First-principles data

- cyclo-[C(CH(CH$_{3}$)$_{2}$)CH$_{2}$CH$_{2}$CH(CH$_{3}$)CH$_{2}$CH$_{2}$] on Ru(0001): rev-vdW-DF2 (remark: some starts fell apart, so it may be short-lived) q$_{Bader}$(ads) -0.12 e, ΔWF on adsorption, 1.59 nm² per adsorbate -1.03 eV, upper end of the adsorbate's harmonic vibrational spectrum 3026 1/cm